Computed values

At the PET-MAD-S 1.6 (machine-learned potential) level, Rb2SeCl6 in Fm-3m, #225 shows an incompressibility of 15 GPa.
According to r2SCAN+rVV10, BaCaMnO4 in I4mm (+1.5% uniaxial strain along [001], other dimensions held) (remark: doubtful) has a harmonic average of the effective mass of holes over crystal directions of 1.420 m₀.